DFT results

the aqueous [Ce(C4H4O6)(H2O)6]²⁺ ion (square antiprismatic, singlet, ligand bound by 1 alcohol O and 1 carboxyl O, protonated at alcohol O and carboxyl O; ligand, in any protonation state: L-tartrate) was studied in B3LYP-D4/C-PCM with 12 explicit outer waters, where its mean bond length from Ce to the ligand's alcohol O equals 2.100 Å, its average bond distance between Ce and the carboxyl O of the ligand equals 2.363 Å, its average Ce–OH₂ bond length equals 2.506 Å, its number of hydrogen bonds donated to outer-sphere water molecules equals 11 and its number of H-bonds accepted from outer-shell waters equals 6.